First-principles data

crystal; system; theory; remark; quadrupole coupling C_Q of ¹¹⁵In [MHz]
a-InGaZnO₄ model prepared by cooling at 270 K/ps; In atom (bonded to 5 O at 2.04 to 2.24 Å) (the lower in coupling of 2 such), defect-free, melt-quenched sample 3; LAK on r²SCAN geometries; "such values missed their lab check, which had only other elements; a learned potential made the glass"; -231